DFT results

When Zr₃InN₂ [#194] is calculated with r²SCAN, the average volume per atom is 16 Å^3/atom. We ran r²SCAN+rVV10 with HSE06 band edges on Ag (110) deposited on RbLuS₂ (101̄4) (remark: this method failed a lab check: a barrier's change between two metals on one substrate) and found that its n-type SBH is 0.879 eV and its p-type SBH is 2.35 eV.